Simulation summary

According to r2SCAN+rVV10, the reaction P=O + H2 → P(H)-OH of one molecule with one P=O bond in borophosphosilicate glass (BPSG) with 3 B and 2 P atoms per 14 Si atoms (Si$_{28}$B$_6$P$_4$O$_{75}$ cell) (at one 1.45 Å bond picked for a low product, with the attacked P bonded to 4 O, and the double bond's O to 1 P, with the molecule beside it, before it reacts) (remark: the glass is a bond-switching model) has a P–O distance for the attacked P and the double-bonded O of 1.45 Å, a P(attacked)–H(attacking, from the molecule) distance of 2.83 Å, an internuclear distance r between the attacking and transferred H atoms of the molecule of 0.74 Å and an O–H distance for the double-bonded O and the transferred H of 2.42 Å.